Task: estimate the DFT-r2SCAN result for Cr3Y2O12 [#70].
Answer: Y 4d orbital occupancy per atom 1.1, normalized first moment of the occupied Y 4d projected density of states about the VBM -2.95 eV, Cr 3d orbital occupancy per atom 3.9, normalized first moment of the occupied Cr 3d projected density of states about the VBM -3.80 eV, O 2p orbital occupancy per atom 4.7 and normalized first moment of the occupied O 2p projected density of states about the VBM -2.22 eV

Task: estimate the r²SCAN+U result for VGa2CaO6 [#15].
Answer: E_f -2.47 eV/atom